DFT results

Formula & Case & Theory & Remark & Result \\
\hline
reaction O2* → 2 O* on Ni/Si-terminated NiSi(010) (axes b < a < c) & - & r2SCAN+rVV10//rev-vdW-DF2 & the same calculation in rev-vdW-DF2 missed its lab check; it probably has a faster way to split; no saddle was found on the path; the top lies below the separated reactants or products & energy of the proposed path's top above the adsorbed reactant -0.01 eV; energy of the proposed path's top relative to the gas-phase reactant -3.42 eV \\
surface reaction WOCl2_ads → WCl2_ads + O_ads on single-crystal W(110) & - & rev-vdW-DF2 & this method missed its lab check; no saddle, as the path falls straight to the products & energy of the proposed path's top above the adsorbed reactant 0.34 eV \\
reaction Si2* → 2 Si* on Al-terminated θ-CuAl2(001) & - & optB88-vdW//rev-vdW-DF2 & the same calculation in rev-vdW-DF2 missed its lab check; an earlier saddle may be higher; no saddle was found on the path & energy of the proposed path's top above the adsorbed reactant 0.15 eV \\
bond-breaking step CHC* → C2* + H* on oxygen-precovered molybdenum (110), 14.3 O nm⁻² & surface cell area 1.12 nm² & rev-vdW-DF2 & this method missed its lab check on clean surfaces' barriers; the surface itself rearranges; the layer rearranges into a higher form than its reference, and a lower one may exist; the search may have missed a lower arrangement of the layer; no saddle, and the path may rise further & energy of the proposed path's top above the adsorbed reactant 2.15 eV \\
reaction Al(CH3CH(CH2)CH3)2(Me-amd)* → Al(CH3CH(CH2)CH3)2* + Me-amd* on Al-terminated RuAl(100) & Me-amd: N,N'-dimethylacetamidinate & optB88-vdW//rev-vdW-DF2 & the same calculation in rev-vdW-DF2 missed its lab check; no saddle was found on the path & energy of the proposed path's top above the adsorbed reactant 0.10 eV; energy of the proposed path's top relative to the gas-phase reactant -1.89 eV \\
reaction SiN(C(CH3)(NCH3))(CH3)* → Me-amd* + Si* on Co/Si-terminated CoSi(100) & Me-amd: N,N'-dimethylacetamidinate & rev-vdW-DF2 & this method missed its lab check; no saddle, as the path falls straight to the products & energy of the proposed path's top above the adsorbed reactant 0.09 eV \\
surface reaction CpAl(CH3CH(CH2)CH3)2(ads) → Al(CH3CH(CH2)CH3)2(ads) + Cp(ads) on Al/Rh-terminated RhAl(110) & - & r2SCAN+rVV10//rev-vdW-DF2 & the same calculation in rev-vdW-DF2 missed its lab check; no saddle was found on the path & energy of the proposed path's top above the adsorbed reactant 0.00 eV; energy of the proposed path's top relative to the gas-phase reactant -2.95 eV \\
MoO2Cl2* → MoO2Cl* + Cl* on Si-terminated tetragonal MoSi2(112) with 8.1 Cl/nm² preadsorbed & surface cell area 1.24 nm² & r2SCAN+rVV10//rev-vdW-DF2 & the same calculation in rev-vdW-DF2 missed its lab check on clean surfaces' barriers; the surface itself rearranges; the layer rearranges into a higher form than its reference, and a lower one may exist; it may split as it lands; the layer has a lower arrangement that the search missed; may include a further rebuilding of the surface; no saddle was found on the path & energy of the proposed path's top above the adsorbed reactant 0.60 eV \\
surface reaction IrF2_ads → IrF_ads + F_ads on single-crystal Ir(211) & - & rev-vdW-DF2 & this method missed its lab check; no saddle was found on the path & energy of the proposed path's top above the adsorbed reactant 0.06 eV \\
fragmentation of adsorbed CH3N(CH3)CH2CH into N(CH3)2 and CH2CH adspecies on Si-terminated CoSi2(111) & - & RPBE//rev-vdW-DF2 & no saddle was found on the path & energy of the proposed path's top above the adsorbed reactant 0.80 eV \\
SiClF* dissociation to SiF* and Cl* on C54-phase TiSi2(131) with mixed Si/Ti termination (indexed with a < b < c) & - & optB88-vdW//rev-vdW-DF2 & the same calculation in rev-vdW-DF2 missed its lab check; no saddle was found on the path & energy of the proposed path's top above the adsorbed reactant 0.01 eV \\
surface reaction ZnF2_ads → ZnF_ads + F_ads on single-crystal Ru(0001) & - & optB88-vdW//rev-vdW-DF2 & the same calculation in rev-vdW-DF2 missed its lab check; no saddle was found on the path & energy of the proposed path's top above the adsorbed reactant 0.23 eV; energy of the proposed path's top relative to the gas-phase reactant -1.64 eV \\